DFT results

crystal, space group, system, theory, remark, result
diamond cubic Si, -, "lattice vacancy complexed with a Li interstitial, charge +1, spin 1, about Cs symmetry, nucleus: Si with 4 Si at 2.36 to 2.38 Å, 6.86 Å from the atom with the most spin", DFT-HSE06, the isotropic part lacks core polarization, isotropic hyperfine constant a(²⁹Si) -10.1 MHz; anisotropic part b of the silicon-29 hyperfine interaction (where A∥ = a + 2b) -2.52 MHz
amorphous SiO2 film surface with an areal OH density of 4.1/nm², -, "bis(ethylcyclopentadienyl)ruthenium adsorbed on a full inhibitor layer of HCOOH (bound by HCOOH + OH* → CHO2* + H2O; 4.1 per nm²), slab cell with a surface area of 1.45 nm²", r2SCAN+rVV10, not checked against measurements; one patch of a glass that a learned potential made; the slab has a lower form, "adsorption energy for molecular (undissociated) adsorption, negative if favorable -0.87 eV"
N-incorporated SiO2 on the polar surfaces of 4H-SiC, -, Si atom (bonded to 1 O at 1.65 Å and 3 C at 1.87 to 1.88 Å; 0.7 Å into the 4H-SiC from the interface at the Si face (0001) of 4H-SiC) in a stack, DFT-HSE06, one small model of the interface, ground-state IAO charge of Si 1.27 e
"Si0.5Ge0.5(100)-(2×1), with one H on each dimer atom", -, "reaction BuSH → SBu* + H* (by S-H scission, opening one of the surface's Si-Ge bonds; BuSH = butanethiol), 1.22 nm² cell", r2SCAN+rVV10, this method missed its lab check on barriers; a higher saddle may lie on the way; one random arrangement of the alloy; the saddle covers only part of the step, reaction barrier from the adsorbed state 1.16 eV; E_TS − E(separated reactants) 0.76 eV
W substituting for Mo at the (112)[1-10] symmetric tilt grain boundary in C11b MoSi2, -, 1.22 solute atoms per nm², DFT-PBEsol, not checked against measurements; the solute's site lies off the boundary plane, "ΔE_seg, most stable site, referenced to the like site in bulk MoSi2 (negative for binding) -0.04 eV"
gaseous GaClBr2⁻, -, "doublet, anion of: dibromochlorogallium", ωB97X-D3(BJ), -, r(Ga-Cl) 2.247 Å; Ga–Br distance (center to ligand) 2.404 Å; bromine–gallium–bromine angle 108 deg; minimum Br-Ga-Cl angle 107 deg; maximum Br–Ga–Cl valence angle 108 deg
layered hexagonal (held flat) Al0.67Sc0.33N with La on 4.17% of the cation sites, -, "stress-free, one quasi-random Al30Sc16La2N48 cell", r2SCAN+rVV10, -, unit-cell volume per cation site 22.75 Å^3; axial ratio 1.263
gaseous Ru(C2H4), -, name: (ethylene)ruthenium, B2GP-PLYP-D3(BJ)//ωB97X-D3(BJ), not checked against measurements, vertical ionization energy 6.96 eV; IE_ad 6.82 eV; electron affinity (vertical) 0.34 eV; adiabatic electron affinity (EA_a) 0.36 eV; anion vertical detachment energy 0.35 eV
the reaction Mo(CH2CHCH2)2* → Mo(CH2CHCH2)* + CH2CHCH2* on Mo(110), -, -, harmonic transition-state theory on r2SCAN+rVV10//rev-vdW-DF2, the same calculation in rev-vdW-DF2 missed its lab check on barriers, log10 of the forward rate coefficient in s⁻¹ at 200 °C 1.1; log10 of the forward rate coefficient in s⁻¹ at 300 °C 3.3; log10 of the forward rate coefficient in s⁻¹ at 400 °C 4.8; base-10 logarithm of the per-site reverse rate constant in s⁻¹ at 300 °C and unit coverages 6.4
intermetallic RuAl, Pm-3m, "Mn substituting for Al at the (110) antiphase boundary, fault vector 1/2[1-11], slid laterally off the ideal configuration", DFT-r2SCAN, -, magnetic moment of Mn at the site nearest the fault plane 3.20 Bohr magnetons; magnetic moment of Mn far from the fault 2.96 Bohr magnetons
"amorphous WO3, OH coverage 4.1 nm⁻² (native WOx model)", -, "reaction [C2H3O2]* + Ru(EtCp)2 → EtCp* + [C2H3O2]Ru(EtCp) (Ru(EtCp)2 = bis(ethylcyclopentadienyl)ruthenium) at a full inhibitor layer of acetic acid (bound by AcOH + OH* → C2H3O2* + H2O; 3.4 per nm²), cell footprint 1.46 nm², gas pressure set to 10 Pa", transition-state theory on rev-vdW-DF2//r2SCAN+rVV10, "not checked against measurements; from a constrained structure, not a true saddle; one patch of a glass that a learned potential made; with estimated vibrations", "log10 of the net rate per site in s⁻¹ at 150 °C, ignoring competing reactions -34.2; log10 of the net rate per site in s⁻¹ at 250 °C, ignoring competing reactions -27.1; log10 of the net rate per site in s⁻¹ at 350 °C, ignoring competing reactions -22.2"
AlMe2Cl adsorbed on bare monoclinic HfO2(-111), -, "non-dissociative adsorption, θ = 0.76 nm⁻²", rev-vdW-DF2//r2SCAN+rVV10, not checked against measurements, adsorption energy referenced to ½ [Me2AlCl]2 -1.87 eV